When CdCsF3 (Pm-3m) is measured, the bulk modulus is 63.31 GPa (perovskite (cubic), 298 K, adiabatic, ultrasonic pulse). PET-MAD-S 1.6 (machine-learned potential) gives cubic perovskite CdCsF3 [Pm-3m] a bulk modulus of 62 GPa.
GGA-PBEsol predicts that the (100) surface of InGa$_{4}$As$_{5}$ [#82] (slab thickness = 9.1 Å) has a surface energy of 0.91 J/m2.
GGA-PBEsol predicts that TiGeSi [#15] has a volume of 14.6 Å³/atom.
r²SCAN gives the (110) surface of Hf3C2N [I4/mmm] (6.9 Å film) a calculated band gap of 0.00 eV.
GGA-PBEsol predicts that HfZrN$_{2}$ [#164] has a lattice constant a of 3.141 Å and a lattice constant c of 10.83 Å.
GGA-PBEsol predicts that the (010) surface of Pt$_{2}$Si [#62] (slab thickness = 7.3 Å) has a mean distance to the nearest neighbour of 2.408 Å, a distance between the film's outermost nuclei of 5.692 Å and a shortest distance between two atoms of 2.377 Å.
HSE06@PBE gives the (11$\bar{2}$0) surface of MgZn$_{3}$O$_{4}$ [#156] (slab thickness = 4.9 Å) an electron affinity of 3.66 eV.
LDA predicts that a sheet of LiOH [P4/nmm] (3 layers) has an electron affinity of 1.20 eV.
optB88-vdW predicts that a neutral cobalt vacancy (VCo) (next to 3 Co, 6 Ge and 2 Ni) in NiCo$_{2}$Ge$_{2}$ [#156] (periodic cell with 30 atoms) has a density of states within about 0.4 eV of the Fermi level of 0.861 states/eV per atom.
GGA-PBEsol gives a neutral gallium vacancy (VGa) (next to 4 P) in Ga$_{3}$P$_{2}$As [#119] (periodic cell with 30 atoms) a net spin moment of the cell of 0.925 μB and a largest spin moment on one atom of 0.124 μB.
GGA-PBEsol gives a neutral zinc antisite on the tin site (ZnSn) in ZnSnO$_{3}$ [#155] (periodic cell with 40 atoms) (remark: doubtful) a net spin moment of the cell of 2 μB.
RPBE gives the (001) surface of rutile HfO2 [P42/mnm] (8.0 Å film) an ionization energy of 5.02 eV.
r²SCAN predicts that antimony replacing mercury (SbHg) in stannite Cu$_{2}$HgSiTe$_{4}$ (substitution level 1/4) has a calculated gap between filled and empty levels of 0.000 eV.
r²SCAN+D3(BJ)-ATM predicts that a (010) film of SnSiO4 (about 10 Å thick ({110} on the underlying tetragonal axes)) has an ionization energy of 7.31 eV.
GGA-PBEsol predicts that the (110) surface of BeAlB [#216] (slab thickness = 3.5 Å) (remark: doubtful) has a work function of 4.06 eV.
PET-OMAD-S (machine-learned potential) gives a neutral hafnium vacancy (VHf) in HfZr$_{2}$TiSi$_{4}$ [#6] (32-atom cell, chemical potentials of the pure elements) a formation energy of 3.50 eV.
LDA predicts that the (11$\bar{2}$0) surface of ZnSiN$_{2}$ [#156] (slab thickness = 4.6 Å) has an electron affinity of 4.82 eV.
GGA-PBEsol predicts that lead replacing tin (PbSn) (site 1 of 2) in Ag$_{5}$CuSn$_{2}$ [#6] (Pb doping level: 25%) has a density of states within about 0.4 eV of the Fermi level of 0.259 states/eV per atom.
GGA-PBEsol predicts that the (11-20) surface of Hg2STe [R3m] (8.8 Å film) has a mean distance to the nearest neighbour of 2.568 Å, a distance between the film's outermost nuclei of 7.526 Å and a shortest distance between two atoms of 2.496 Å.
r²SCAN gives niobium replacing titanium (NbTi) in cubic SrTiO$_{3}$ (substitution level 1/8) a lattice constant a of 3.930 Å, a mean distance from the doped site to its 6 nearest neighbours of 1.971 Å and a change in volume per atom of 1.313 %.
GGA-PBE gives a neutral sulfur vacancy (VS) (site 1 of 4) in HgZnGa$_{4}$S$_{8}$ [#1] (periodic cell with 28 atoms) a mean outward shift of the defect site's first shell of neighbours of -0.060 Å and a largest shift of a host atom of 0.552 Å.
r²SCAN+D3(BJ) gives arsenic replacing selenium (AsSe) in TaWS$_{3}$Se [#156] (substitution level 1/4) a substitution energy of 1.65 eV.
LDA predicts that a (001) film of ThN (about 13 Å thick) (remark: doubtful) has a work function of 2.00 eV.
GGA-PBEsol gives the (110) surface of Zn$_{2}$SO [#123] (slab thickness = 7.1 Å) an ionization energy of 5.20 eV.